DFT results

Calculations on the gas-phase abstraction reaction of Si(CH₃)₄ with NH₂ to give Si(CH₂)(CH₃)₃ and NH₃ with ωB97X-D3(BJ) yield an activation entropy at 298 K and 1 bar (from separated reactants, doublet path) of -117.9 J/(mol K) and a zero-point contribution to the activation enthalpy (from separated reactants, doublet path) of -2.4 kJ/mol.
With PBEsol + Kubo-Greenwood, we obtain for randomly placed Mo atoms on Al sites in Al in Fm-3m (5.8 per 100 lattice sites, atoms at rest, averaged over directions) a residual resistivity of 45.4 μΩ cm and a residual resistivity per defect concentration of 7.9 μΩ cm per % of sites.
With optB88-vdW//rev-vdW-DF2, we obtain for the reaction Me-amd* → CH3NC(CH3)NCH2* + H* on Ru(10-15) precovered with 17.7 Si per nm² (1.35 nm² cell, Me-amd: N,N'-dimethylacetamidinate) (remark: the same calculation in rev-vdW-DF2 missed its lab check on clean surfaces' barriers; an adsorbed state may be short-lived; the surface itself rearranges; the layer rearranges into a lower form than its reference; the layer is metastable; a lower path, on which other bonds change too, may exist) a reverse activation barrier from the separately adsorbed products of 2.20 eV.
With PBEsol on r²SCAN+rVV10 geometries, we obtain for W-doped rutile TiO₂ (2 W on Ti sites and 1 Ti vacancy per 16 formula units) (lowest arrangement found, stress-free, space group Fmmm, the ideal rutile cell's axes a ≤ b) (remark: not checked against measurements) a mean Born effective charge of Ti along a of 6.16 e, a mean Born effective charge of Ti along b of 6.16 e, a mean Born effective charge of Ti along c of 7.45 e, a mean Born effective charge of W along a of 8.50 e, a mean Born effective charge of W along b of 8.50 e and a mean Born effective charge of W along c of 6.08 e.
Calculations on the elementary step NbCl₅* → NbCl₄* + Cl* on the Si termination of NbSi₂(101̄2) at 5.2 nm⁻² I precoverage (1.53 nm² cell) with harmonic transition-state theory on RPBE//rev-vdW-DF2 (remark: any barrier to entering the layer is left out; only an estimate, as no saddle converged; may be too fast, as any rise to the separated fragments isn't counted) yield a log10 of the reaction probability per collision from the gas (300 °C, if the layer doesn't block it) of -10.6.
With r²SCAN, we obtain for Zr at the Ru(0001)/TiN(111) coincidence interface with Ti-terminated TiN (most stable site, one solute atom per 1.01 nm², matched at 16:13 surface cells, rotated by 13.9°, TiN strained by 0.3% and 0.3%) (remark: an idealized interface, with no sites tried inside the TiN) a shortest Zr-Ru distance from the solute of 2.63 Å, a Bader charge of the Zr solute of 1.59 e, a Hirshfeld magnetic moment of the Zr solute of 0.00 μB and a Voronoi volume of the Zr solute of 14.7 Å³.
With LAK on r²SCAN geometries, we obtain for an O atom (neighbours Zn at 1.97 Å (which has 4 O), In at 2.04 Å (4 O), In at 2.10 Å (6 O); 2.36 Å from the defect) at interstitial H (charge -1; as H on metal; nearest metals Zn at 1.6 Å, Zn at 1.7 Å, Zn at 2.0 Å, Zn at 2.6 Å and Zn at 3.4 Å) in amorphous In-Zn oxide (In:Zn = 1:3) (remark: such values missed their lab check; a learned potential made the glass; usually not the lowest form at this charge) a quadrupole coupling C_Q of ¹⁷O of 4.59 MHz and a field-gradient asymmetry η of 0.36.
Calculations on a Rh dopant on a Ga site (Rh_Ga) in ZB gallium monoarsenide (in its lowest form at each charge) with r²SCAN (remark: the spin is unsure) yield a transition level above valence band (+1/0) of 0.29 eV, a pressure coefficient of the transition level's height above the valence band (+1/0) of -1 meV/GPa and a pressure coefficient of the transition level's depth below the conduction band (+1/0) of 112 meV/GPa.
Calculations on a single Sn atom adsorbed on monolayer hexagonal BN with HSE06+D3(BJ)//r²SCAN+rVV10 (remark: the same calculation in r2SCAN+rVV10 missed its lab check on metal adatoms) yield an adsorption energy from the free atom (negative if bound) of -0.587 eV.
Calculations on an O atom (bonded to 3 In and 1 Zn at 2.07 to 2.22 Å) in amorphous In-Ga-Zn-O (In:Ga:Zn = 2:1:2) (defect-free, quenched sample 7) with HSE06 on r²SCAN geometries (remark: such values missed their lab check; a learned potential made the glass) yield a quadrupole coupling C_Q of ¹⁷O of -2.00 MHz.
With LAK on r²SCAN geometries, we obtain for an In atom (bonded to 5 O; 3.97 Å from the defect) at interstitial H (charge +1; as a hydroxyl; nearest metals In at 2.5 Å, In at 2.6 Å, Zn at 2.7 Å, In at 2.8 Å and Zn at 2.9 Å) in amorphous In-Zn oxide (In:Zn = 2:1) (remark: such values missed their lab check, which had only other elements; a learned potential made the glass) a quadrupole coupling C_Q of ¹¹⁵In of 154 MHz.
Calculations on Rh on Hf's site in HfO2 in P42/nmc with HSE06 yield a zero phonon line (electron capture at charge 0) of 3.81 eV, a relaxation energy (electron capture at charge 0) of 1.02 eV, a mean phonon energy (electron capture at charge 0) of 78 meV, a classical barrier to nonradiative capture (electron capture at charge 0) of 1.90 eV, an emission peak if radiative (electron capture at charge 0) of 2.79 eV and an emission width at 300 K (electron capture at charge 0) of 0.70 eV.
With HSE06 on r²SCAN geometries, we obtain for an O atom (bonded to 1 Ga and 3 Zn at 1.83 to 2.47 Å) in amorphous Ga-Zn oxide (Ga:Zn = 1:2) (defect-free, quenched sample 4) (remark: such values missed their lab check; a learned potential made the glass) a quadrupole coupling C_Q of ¹⁷O of 4.61 MHz.
Calculations on the reaction O-Mn(C5H5)* + H2S → O-Mn(SH)* + CpH (co-reactant's ligand exchange; following O-H* + MnCp2 → O-Mn(C5H5)* + CpH; the grafted Mn is bonded to one O and one OH of the surface) on α-cristobalite SiO2(101) with 4.9 single silanols per nm² (1.63 nm² cell) with RPBE//r²SCAN+rVV10 (remark: r2SCAN+rVV10 missed its lab check on barriers; the reference surface isn't in its lowest form; the reference surface relaxed to a lower form) yield an activation barrier (from the adsorbed state) of 0.12 eV, a transition-state energy (relative to the separated reactants) of 0.19 eV, a reverse barrier (from the adsorbed products) of 0.71 eV and an overall barrier (largest rise from any state to a later one, desorption included) of 0.19 eV.
Calculations on a monolayer of In₂Se₂Te adopting the α-In₂Se₃ structure, layer sequence Se–In–Te–In–Se from top to bottom (relaxed from a polar start, fourfold metal below and sixfold above) with PBEsol (remark: not checked against measurements; another form is lower than the polar one) yield a lattice constant of 4.094 Å.
Calculations on an O atom (in a molecule with no bond to the surface; bonded to C and Si; accepting 2 H bonds from O) of intact adsorbed SiMe3(OMe) on hydroxylated α-Al₂O₃(0001) surface with 15.3 bridging OH groups per nm² (coverage 0.73 per nm²) with r²SCAN ΔSCF on r²SCAN+rVV10 geometries (remark: not checked against measurements) yield a core-level O 1s binding-energy shift (relative to O bonded to C and Si in gaseous SiMe3(OMe)) of -0.57 eV, an initial-state part of the O 1s shift (relative to O bonded to C and Si in gaseous SiMe3(OMe)) of 0.43 eV and a final-state (screening) part of the O 1s shift (relative to O bonded to C and Si in gaseous SiMe3(OMe)) of -1.00 eV.